Relaxed structures from a DFT study of interstitial H near the interface of Al2O3 on In-terminated InAs(001)

They can include metastable forms and reference structures, such as a clean host or a free molecule. Learned potentials proposed many of the starting structures, and made any amorphous part.

A periodic cell (Al62As40H3In48O104, net moment 1 μB), relaxed in r2SCAN:
257
Lattice="12.2171 0 0 0 12.2171 0 -0.1269 -0.2775 28.9809" pbc="T T T"
In 3.358 5.508 0.024
In 11.641 3.286 0.267
In 6.457 8.635 0.431
In 2.844 0.123 0.457
In 6.205 2.909 0.501
H 10.731 4.987 0.532
In 11.954 9.13 0.522
In 9.157 11.949 0.527
In 9.255 6.184 0.902
As 1.506 4.406 1.607
As 4.51 7.366 1.617
As 1.482 10.611 1.842
As 10.703 1.399 1.852
As 4.475 1.552 1.916
As 7.431 10.6 1.914
As 7.597 4.534 2.012
As 10.77 7.684 2.328
In 3.077 8.993 3.247
In 9.162 2.93 3.413
In 2.917 3.055 3.412
In 0.159 5.935 3.394
In 5.979 6.051 3.419
In 5.959 12.146 3.44
In 0.039 12.171 3.445
In 9.023 9.215 3.528
As 7.565 1.434 4.899
As 4.484 4.516 4.947
As 10.718 4.469 4.884
As 1.588 7.54 4.903
As 7.528 7.568 4.934
As 4.487 10.537 4.892
As 1.506 1.477 4.97
As 10.658 10.688 4.961
In 6.032 2.953 6.436
In 9.116 6 6.367
In 12.168 9.033 6.396
In 3.005 12.092 6.442
In 9.083 -0.059 6.486
In 12.144 2.954 6.488
In 3.02 6.042 6.53
In 6.037 9.076 6.482
As 7.576 4.495 7.92
As 10.618 7.506 7.922
As 1.451 10.58 7.932
As 4.528 1.402 7.96
As 10.602 1.454 8.004
As 1.457 4.479 7.988
As 4.568 7.544 8.033
As 7.558 10.609 7.994
In 6.04 -0.086 9.547
In 2.976 2.918 9.478
In 9.052 2.98 9.499
In 12.08 5.947 9.498
In 6.068 5.958 9.536
In 9.077 9.016 9.466
In 3.018 9.112 9.469
In 12.122 12.082 9.463
As 1.49 7.498 10.863
As 1.412 1.404 10.991
As 4.521 4.389 11.02
As 7.585 7.493 11.044
As 10.608 10.552 10.971
As 7.55 1.48 11.059
As 10.567 4.424 11.09
As 4.482 10.63 11.058
In 2.936 5.96 12.419
In 0.012 9.012 12.375
In 9.093 -0.113 12.484
In 5.993 9.008 12.519
In 2.943 -0.027 12.572
In 12.076 2.823 12.583
In 9.091 5.995 12.638
In 5.997 2.919 12.671
As 4.367 7.496 13.947
As 10.817 7.507 13.925
As 7.47 10.661 13.936
As 1.405 4.442 13.984
As 1.393 10.581 13.981
As 10.638 1.225 14.194
As 4.441 1.388 14.232
As 7.453 4.537 14.214
In 9.176 9.153 15.16
In 8.742 2.57 15.36
In 3.153 3.283 15.517
In 2.893 9.128 15.528
In -0.035 5.937 15.557
In 5.717 5.984 15.663
H 8.211 7.708 15.661
In 11.969 11.658 15.721
In 5.855 11.854 15.717
O 7.174 1.304 15.991
O 4.688 10.079 16.147
O 10.969 9.884 16.267
O 3.978 4.996 16.512
O 10.882 5.131 16.838
O 6.342 7.55 16.935
O 1.361 6.707 16.998
O 1.152 0.059 17.218
O 3.728 7.691 17.205
Al 5.114 8.756 17.242
O 2.319 2.622 17.323
O 8.245 9.818 17.258
O 8.88 2.655 17.413
O 1.711 9.622 17.489
Al 3 6.075 17.575
O 9.696 7.732 17.625
Al 7.908 8.081 17.587
Al 7.216 1.349 17.757
O 11.402 1.762 17.759
O 8.099 5.332 17.81
Al 9.741 5.959 17.776
O 5.966 0.073 17.933
Al 0.871 1.67 17.895
Al 10.712 9.184 17.854
Al 1.304 8.067 18.138
Al 1.824 11.142 18.386
O 8.61 0.454 18.451
Al 8.628 10.946 18.531
Al 8.152 3.771 18.554
O 5.657 9.625 18.631
Al 9.932 1.744 18.688
O 6.65 2.792 18.69
O 10.392 10.657 18.794
O 2.544 4.877 18.95
O 11.961 8.447 18.922
O 3.384 11.482 18.949
Al 2.852 3.133 18.951
Al 5.064 11.246 19.003
O 7.513 7.714 19.314
O 5.442 5.153 19.373
O 2.338 7.359 19.369
O 9.924 5.887 19.529
O 1.523 2.095 19.565
O 9.143 3.034 19.846
Al 6.329 6.507 19.875
O 0.747 11.518 19.877
Al 5.691 3.55 19.974
O 8.02 10.199 19.96
O 4.141 2.645 20.078
Al 11.156 11.507 20.139
Al 6.538 9.16 20.206
O 10.588 0.934 20.284
Al 1.883 5.71 20.424
O 0.149 6.16 20.367
O 5.232 7.821 20.384
O 11.482 3.374 20.452
Al 11.052 5.013 20.519
Al 11.612 7.824 20.575
Al 3.521 7.907 20.555
O 5.539 10.829 20.768
Al 9.015 6.594 20.916
Al 0.769 2.774 20.995
O 9.875 8.125 21.03
O 7.396 6.051 21.245
O 2.987 9.44 21.234
Al 10.041 2.379 21.336
Al 1.516 -0.052 21.395
Al 8.893 9.727 21.445
O 6.519 3.597 21.511
O 1.664 4.196 21.519
O 3.058 6.499 21.52
O 10.581 10.53 21.518
O 3.263 0.118 21.642
Al 4.161 1.716 21.688
O 5.851 1.157 21.754
O 10.032 5.404 21.919
O 0.325 8.272 21.949
O 7.344 8.77 21.938
Al 4.086 10.7 21.906
O 0.804 1.406 22.1
O 8.735 1.627 22.286
Al 6.575 11.825 22.278
O 8.231 11.152 22.355
Al 1.677 9.35 22.505
O 0.841 10.941 22.458
Al 7.078 2.325 22.677
Al 6.938 5.083 22.668
O 3.558 2.798 22.924
O 10.991 2.987 22.916
Al 3.97 6.426 23
O 5.184 5.153 23.053
Al 11.414 10.762 23.076
O 4.829 7.896 23.229
O 5.345 10.958 23.18
Al 1.583 4.436 23.322
Al 8.958 0.195 23.429
O 8.019 3.905 23.438
O 0.24 5.559 23.36
Al 6.554 8.099 23.383
O 10.847 0.219 23.497
Al 10.723 4.943 23.522
Al 12.061 1.683 23.645
O 3.002 10.365 23.601
Al 0.109 7.405 23.743
O 7.171 0.59 23.811
O 1.87 8.153 23.771
Al 4.606 3.728 23.948
O 7.258 6.527 23.939
O 2.821 5.508 24.062
O 11.547 9.36 24.135
O 5.989 2.688 24.213
O 10.578 6.723 24.194
O 0.99 3.134 24.38
Al 4.243 11.266 24.462
O 8.966 11.302 24.927
O 6.62 9.028 24.957
Al 2.722 9.089 25.026
O 4.383 0.624 25.131
Al 8.307 3.591 25.111
O 10.011 4.203 25.133
O 0.628 0.866 25.241
Al 6.381 1.25 25.306
Al 7.51 10.447 25.505
O 4.408 4.474 25.62
O 0.438 7.49 25.644
Al 7.313 6.348 25.741
O 8.086 1.985 25.841
Al 3.323 5.899 25.752
O 3.58 7.678 25.793
Al 12.019 9.217 25.849
O 4.24 10.075 25.775
Al 10.428 6.895 25.912
O 1.479 10.065 25.921
Al 1.196 2.425 26
O 7.233 4.576 26.142
Al 5.232 8.388 26.158
O 6.436 11.695 26.186
Al 0.747 11.665 26.267
O 8.76 7.025 26.436
O 11.434 10.864 26.39
Al 9.749 11.154 26.525
O 5.881 6.836 26.565
Al 4.038 1.34 26.703
Al 10.81 4.041 26.689
O 5.593 2.187 26.799
Al 5.64 3.998 26.762
O 10.73 8.407 26.828
O 2.646 2.258 26.871
O 8.444 9.952 26.919
O 11.333 5.698 26.962
O -0.014 3.066 27.105
O 2.215 5.613 27.091
Al 5.135 10.918 27.111
Al 0.697 6.586 27.159
Al 8.683 1.784 27.514
O 9.604 0.284 27.595
Al 9.171 8.562 27.727
O 5.576 9.343 27.708
O 4.068 -0.11 27.793
O 9.696 3.203 27.756
O 1.075 0.031 27.951
O 5.054 4.249 28.408
H 0.255 -0.104 28.45
O 0.847 7.59 28.524
O 7.596 1.413 28.823
O 8.222 7.603 28.922
O 10.057 9.819 28.877

A periodic cell (Al62As40H3In48O104, charge -1), relaxed in r2SCAN:
257
Lattice="12.2171 0 0 0 12.2171 0 -0.1269 -0.2775 28.9809" pbc="T T T"
In 9.192 6.127 0.018
O 10.427 10.333 -0.001
In 3.42 5.64 0.063
In 0.612 2.621 0.159
In 2.565 0.612 0.405
In 6.523 8.827 0.464
In 6.222 2.978 0.641
In 9.335 12.21 0.584
In 12.128 9.231 0.748
As 1.567 4.632 1.671
As 4.59 7.52 1.654
As 10.869 1.682 1.834
As 7.692 4.781 1.822
As 7.607 10.749 1.923
As 1.634 10.802 1.908
As 4.543 1.529 1.975
As 10.599 7.545 1.993
In 9.232 3.181 3.281
In 3.136 9.154 3.299
In 0.042 0.066 3.433
In 3.062 3.181 3.375
In 6.096 6.142 3.388
In 0.076 6.15 3.355
In 9.193 9.21 3.423
In 6.102 0.032 3.476
As 1.583 1.597 4.935
As 7.711 1.604 4.877
As 10.774 4.597 4.909
As 1.617 7.649 4.901
As 7.637 7.668 4.925
As 4.611 10.642 4.941
As 4.599 4.629 4.962
As 10.718 10.734 4.952
In 3.076 0.008 6.429
In 6.13 3.043 6.445
In 9.188 6.109 6.409
In 0.024 9.149 6.433
In 9.168 0.035 6.454
In 0.019 3.057 6.467
In 3.09 6.147 6.504
In 6.141 9.143 6.495
As 4.604 1.508 8.001
As 10.706 1.532 7.994
As 1.54 4.589 7.999
As 7.654 4.586 7.972
As 10.695 7.613 7.994
As 1.555 10.681 7.96
As 7.641 10.704 8.008
As 4.655 7.616 8.052
In 0.014 -0.025 9.485
In 9.15 3.04 9.5
In 3.059 3.054 9.521
In -0.02 6.057 9.549
In 9.118 9.109 9.529
In 3.119 9.195 9.493
In 6.091 -0.042 9.575
In 6.133 6.029 9.597
As 1.628 7.584 10.943
As 1.532 1.498 11.043
As 10.676 10.674 10.983
As 7.609 1.549 11.053
As 4.576 4.501 11.137
As 10.678 4.48 11.098
As 7.618 7.576 11.142
As 4.537 10.697 11.146
In 0.143 9.19 12.363
In 9.15 -0.005 12.507
In -0.053 2.886 12.628
In 3.021 6.077 12.622
In 3.085 0.133 12.694
In 6.042 2.914 12.713
In 9.196 6.033 12.654
In 5.935 9.002 12.665
As 11.037 7.529 13.827
As 7.593 10.635 13.917
As 1.318 10.872 14.02
As 1.547 4.39 14.111
As 10.644 1.336 14.237
As 7.558 4.519 14.187
As 4.466 7.479 14.311
As 4.724 1.322 14.428
In 9.226 8.956 15.041
H 8.208 7.51 15.313
In 2.925 9.433 15.381
In 8.828 2.668 15.565
In 3.386 3.253 15.628
In 0.087 5.971 15.556
In 11.844 11.855 15.946
In 6.364 11.569 16.044
In 6.224 5.846 16.087
O 10.879 9.95 16.229
O 7.354 1.334 16.289
O 4.659 10.047 16.421
O 4.219 4.995 16.628
O 10.787 5.761 16.825
O 1.615 6.646 16.954
O 6.415 7.749 16.976
O 1.433 -0.06 17.162
O 7.948 10.293 17.24
O 2.432 2.607 17.406
O 7.859 5.305 17.428
Al 4.973 8.623 17.435
O 1.789 9.449 17.44
O 11.585 1.342 17.608
O 9.379 3.035 17.56
Al 9.368 6.263 17.586
Al 3.134 5.92 17.694
O 9.265 8.058 17.688
Al 10.597 9.248 17.799
Al 1.088 1.506 17.91
Al 7.246 1.387 18.035
Al 7.566 8.665 18.038
Al 1.188 7.945 18.083
O 6.11 0.042 18.222
O 3.892 7.472 18.254
Al 1.935 10.967 18.341
Al 8.348 4.002 18.635
Al 8.612 11.18 18.618
O 8.739 0.695 18.665
Al 10.355 2.021 18.726
O 11.783 8.352 18.742
O 5.85 9.489 18.711
O 10.35 10.732 18.727
O 6.88 2.929 18.8
O 2.499 4.847 19.016
O 3.481 11.212 18.977
Al 2.822 3.102 19.097
Al 5.156 11.114 19.106
O 9.393 5.588 19.312
O 5.438 5.103 19.461
O 7.43 7.57 19.534
O 1.577 1.913 19.617
O 11.636 3.316 19.589
O 1.778 7.365 19.604
O 0.792 11.379 19.77
O 8.055 10.015 19.856
O 4.212 2.582 20.07
O 9.285 3.181 20.072
Al 5.754 3.514 20.066
Al 6.164 6.463 20.138
Al 11.222 11.462 20.066
O 11.985 5.941 20.218
Al 3.414 7.755 20.242
O 10.748 0.931 20.277
Al 10.689 4.67 20.256
Al 1.59 5.657 20.41
Al 11.558 7.666 20.439
Al 6.486 9.062 20.461
O 5.152 7.815 20.614
Al 8.825 6.553 20.82
O 5.576 10.681 20.84
Al 0.449 2.634 20.909
O 9.824 8.01 20.889
O 2.973 9.292 21.126
Al 1.589 -0.183 21.293
Al 9.869 2.099 21.356
O 1.386 4.112 21.435
O 7.28 6.012 21.442
O 3.018 6.367 21.377
Al 8.922 9.642 21.406
O 10.575 10.469 21.406
O 3.32 -0.044 21.594
O 6.547 3.527 21.612
O 5.833 1.066 21.716
Al 4.132 1.605 21.666
O 9.894 5.326 21.782
O 0.213 8.156 21.846
Al 4.055 10.497 21.938
O 0.894 1.234 22.008
O 7.384 8.717 22.062
O 8.215 11.124 22.234
O 11.236 2.765 22.268
Al 1.634 9.173 22.333
O 0.842 10.801 22.339
Al 6.515 11.742 22.305
O 8.655 1.55 22.404
Al 6.988 2.25 22.807
O 3.448 2.724 22.819
Al 6.895 4.984 22.846
Al 3.887 6.369 22.904
Al 11.411 10.691 22.966
O 5.102 5.08 23.07
Al 1.383 4.416 23.214
O 5.329 10.816 23.205
O 0.082 5.599 23.299
O 4.811 7.784 23.328
Al 8.865 0.078 23.449
O 10.796 0.139 23.406
Al 10.548 5.18 23.446
Al 12.107 1.541 23.456
Al 6.537 8.002 23.507
O 3.001 10.206 23.519
O 1.796 8.021 23.649
O 7.915 3.78 23.663
Al -0.02 7.438 23.668
O 7.064 0.468 23.803
Al 4.448 3.645 23.9
O 2.692 5.415 23.971
O 11.425 9.283 24.006
O 7.209 6.432 24.089
O 5.765 2.527 24.166
O 0.818 3.058 24.236
O 10.37 6.806 24.17
Al 4.19 11.127 24.459
O 10.19 4.102 24.881
Al 2.649 8.952 24.911
O 8.868 11.236 24.918
O 4.201 0.485 25.109
O 0.604 0.757 25.089
O 6.615 8.965 25.064
Al 6.25 1.164 25.297
Al 8.413 3.522 25.362
O 0.266 7.469 25.549
O 4.233 4.373 25.595
Al 7.443 10.41 25.642
Al 3.194 5.814 25.682
O 3.516 7.578 25.74
O 1.329 9.91 25.655
O 7.921 1.806 25.771
Al 1.092 2.329 25.836
Al 11.833 9.155 25.759
O 4.117 9.976 25.8
Al 7.211 6.127 25.872
Al 10.321 6.787 25.931
O 6.992 4.382 26.149
Al 0.71 11.518 26.055
Al 5.157 8.322 26.206
O 11.335 10.835 26.23
O 6.287 11.628 26.183
Al 9.717 11.324 26.475
Al 10.845 4.004 26.585
O 8.802 6.234 26.599
Al 3.9 1.222 26.678
O 5.855 6.81 26.679
O 10.43 8.387 26.698
O 5.439 2.067 26.764
O 2.505 2.169 26.761
Al 5.438 3.837 26.752
O 11.421 5.645 26.861
O -0.088 2.894 27.029
O 9.314 3.356 27.097
O 2.169 5.667 27.121
Al 0.669 6.664 27.099
O 8.446 10.179 27.09
Al 4.975 10.891 27.145
Al 8.569 1.806 27.427
O 9.671 0.444 27.555
O 5.495 9.336 27.727
O 1.364 11.571 27.685
H 1.568 10.636 27.834
O 4.021 -0.092 27.878
Al 9.341 8.964 27.982
O 0.73 7.932 28.24
O 4.916 4.166 28.407
O 8.248 7.826 28.756
O 7.634 1.529 28.855
H 10.395 4.717 28.95

A periodic cell (Al62As40H3In48O104, charge -1), relaxed in r2SCAN:
257
Lattice="12.2171 0 0 0 12.2171 0 -0.1269 -0.2775 28.9809" pbc="T T T"
In 3.368 5.608 0.074
In 2.571 0.323 0.386
In 6.486 8.837 0.506
In 12.06 9.188 0.564
In 9.123 0.298 0.698
In 6.175 3.056 0.659
In 9.201 6.188 0.783
As 1.463 4.546 1.602
As 4.568 7.503 1.685
As 10.9 1.796 1.832
As 4.496 1.515 1.917
As 1.532 10.686 1.92
As 7.595 10.78 1.913
As 7.589 4.677 2.14
As 10.686 7.754 2.221
In 2.986 3.165 3.317
In 3.126 9.132 3.325
In -0.008 0.088 3.39
In 0.211 6.155 3.364
In 6.07 0.077 3.472
In 9.261 3.111 3.459
In 5.986 6.174 3.528
In 9.116 9.336 3.558
As 1.547 1.588 4.921
As 10.8 4.673 4.929
As 4.59 10.671 4.935
As 7.671 1.571 4.967
As 4.489 4.591 5
As 1.624 7.684 4.982
As 7.597 7.702 4.98
As 10.714 10.808 5.02
In 3.05 0.025 6.431
In 9.183 6.139 6.439
In 9.145 0.05 6.548
In 0.013 3.082 6.465
In 6.084 3.062 6.474
In 0.004 9.178 6.472
In 6.098 9.186 6.53
In 3.058 6.144 6.569
As 4.572 1.514 8.024
As 10.704 1.575 8.023
As 1.509 4.587 8.044
As 7.632 4.607 7.977
As 10.676 7.64 8.028
As 1.543 10.708 7.984
As 4.639 7.628 8.08
As 7.612 10.708 8.061
In 0.004 0.004 9.503
In 3.043 3.061 9.55
In 9.131 3.071 9.515
In 3.101 9.211 9.51
In 6.063 -0.023 9.603
In 6.127 6.047 9.616
In 12.169 6.069 9.574
In 9.097 9.118 9.569
As 1.61 7.597 10.952
As 10.664 10.697 10.992
As 1.521 1.509 11.069
As 7.596 1.567 11.061
As 4.57 4.513 11.147
As 10.655 4.497 11.122
As 7.607 7.583 11.173
As 4.519 10.705 11.168
In 0.13 9.209 12.367
In 9.14 0.016 12.514
In 12.15 2.9 12.636
In 3.011 6.089 12.62
In 3.072 0.14 12.71
In 6.032 2.925 12.722
In 9.188 6.051 12.682
In 5.921 9.012 12.681
As 11.036 7.547 13.838
As 7.585 10.65 13.918
As 1.306 10.881 14.026
As 1.547 4.395 14.104
As 10.644 1.345 14.241
As 7.556 4.52 14.193
As 4.455 7.481 14.313
As 4.718 1.327 14.433
In 9.223 8.977 15.04
H 8.196 7.532 15.291
In 2.918 9.435 15.37
In 0.094 5.975 15.544
In 8.837 2.679 15.568
In 3.375 3.252 15.626
In 6.344 11.59 16.028
In 11.84 11.863 15.953
In 6.215 5.83 16.082
O 10.88 9.96 16.229
O 7.363 1.337 16.278
O 4.654 10.054 16.41
O 4.218 4.991 16.618
O 10.774 5.714 16.78
O 1.618 6.641 16.949
O 6.403 7.74 16.952
O 1.449 -0.055 17.148
O 7.968 10.278 17.242
O 2.425 2.611 17.404
O 7.853 5.298 17.429
Al 4.97 8.629 17.42
O 1.793 9.45 17.425
O 11.581 1.317 17.613
O 9.383 3.024 17.566
Al 9.375 6.241 17.558
Al 3.14 5.918 17.687
O 9.279 8.037 17.659
Al 10.601 9.24 17.792
Al 1.087 1.501 17.905
Al 7.254 1.382 18.022
Al 7.572 8.645 17.986
Al 1.2 7.945 18.071
O 6.103 0.047 18.202
O 3.895 7.475 18.241
Al 1.942 10.966 18.325
Al 8.354 3.992 18.637
Al 8.625 11.168 18.622
O 8.741 0.684 18.658
Al 10.349 1.999 18.735
O 11.791 8.34 18.726
O 5.864 9.491 18.689
O 10.359 10.715 18.736
O 6.881 2.924 18.782
O 2.507 4.845 19.007
O 3.486 11.192 18.979
Al 2.818 3.096 19.099
Al 5.164 11.112 19.095
O 9.413 5.57 19.284
O 5.422 5.103 19.426
O 7.446 7.585 19.495
O 1.58 1.897 19.61
O 11.639 3.3 19.566
O 1.786 7.368 19.594
O 0.798 11.376 19.747
O 8.061 10.053 19.891
Al 5.748 3.516 20.032
O 4.217 2.571 20.067
O 9.285 3.157 20.085
Al 6.173 6.466 20.076
Al 11.231 11.444 20.076
Al 10.699 4.652 20.235
O 11.996 5.933 20.205
Al 3.42 7.757 20.24
O 10.737 0.911 20.284
Al 1.596 5.654 20.395
Al 11.582 7.663 20.429
Al 6.503 9.067 20.433
O 5.166 7.809 20.59
Al 8.844 6.555 20.776
O 5.587 10.679 20.828
Al 0.441 2.623 20.896
O 9.843 8.008 20.872
O 2.988 9.287 21.14
Al 1.602 -0.176 21.261
O 7.301 5.972 21.348
Al 9.849 2.061 21.383
O 1.402 4.095 21.404
O 3.015 6.367 21.369
Al 8.938 9.639 21.422
O 10.593 10.457 21.421
O 3.332 -0.036 21.583
O 6.551 3.497 21.57
Al 4.157 1.604 21.671
O 9.907 5.327 21.746
O 5.855 1.04 21.758
O 0.256 8.149 21.832
Al 4.063 10.508 21.916
O 0.895 1.229 21.979
O 7.382 8.698 22.028
O 11.23 2.755 22.255
O 0.848 10.813 22.306
O 8.249 11.069 22.339
Al 6.549 11.71 22.345
Al 1.654 9.2 22.354
O 8.651 1.5 22.462
Al 6.997 2.244 22.791
O 3.463 2.723 22.825
Al 6.904 4.973 22.763
Al 3.908 6.354 22.878
O 5.117 5.063 23.001
Al 11.434 10.71 22.981
Al 1.429 4.397 23.182
O 5.316 10.789 23.192
O 0.14 5.597 23.272
O 4.793 7.781 23.323
O 10.8 0.137 23.416
Al -0.091 1.508 23.44
Al 10.599 5.202 23.378
Al 6.516 8.03 23.466
O 2.972 10.239 23.533
Al 8.882 0.032 23.58
O 7.908 3.779 23.613
Al 0.02 7.455 23.624
O 1.789 8.067 23.697
O 7.06 0.374 23.871
Al 4.481 3.653 23.888
O 2.73 5.402 23.959
O 7.194 6.436 23.966
O 11.51 9.293 24.01
O 10.448 6.851 24.06
O 5.787 2.519 24.152
O 0.825 3.049 24.179
Al 4.183 11.148 24.44
O 10.163 4.186 24.827
O 0.689 0.719 25.008
Al 2.642 8.999 24.963
O 6.608 8.984 25.03
O 4.29 0.494 25.124
O 8.921 11.213 25.087
Al 6.234 1.15 25.3
Al 8.43 3.514 25.298
O 4.343 4.43 25.565
O 0.243 7.456 25.573
O 7.896 1.832 25.724
Al 1.151 2.291 25.746
Al 3.235 5.82 25.666
Al 7.198 6.182 25.728
Al 7.447 10.423 25.652
Al 10.502 6.85 25.812
O 3.497 7.595 25.76
Al 11.903 9.211 25.763
O 1.384 9.962 25.831
O 4.148 9.985 25.772
O 7.108 4.461 26.142
Al 5.143 8.333 26.178
O 11.342 10.86 26.17
Al 0.697 11.605 26.2
O 8.751 6.793 26.3
O 6.327 11.631 26.288
Al 10.873 3.97 26.49
O 5.866 6.822 26.592
Al 3.917 1.262 26.679
O 2.578 2.288 26.667
Al 5.522 3.891 26.745
O 5.465 2.106 26.777
O 11.386 5.613 26.814
O 10.55 8.402 26.773
Al 9.742 11.042 26.778
O -0.06 2.867 26.899
O 9.377 3.294 27.016
O 2.183 5.599 27.068
Al 0.681 6.568 27.097
O 8.367 9.868 27.094
Al 4.973 10.87 27.141
Al 8.545 1.795 27.365
Al 8.872 8.217 27.372
O 9.466 0.333 27.599
O 5.452 9.304 27.74
O 3.94 -0.132 27.806
O 0.945 -0.007 27.791
O 4.973 4.237 28.395
O 0.79 7.661 28.389
H 11.365 11.186 28.601
H 10.051 4.959 28.736
O 10.651 10.532 28.736
In 0.597 2.089 28.846
O 7.629 1.669 28.85
O 8.152 7.649 28.853
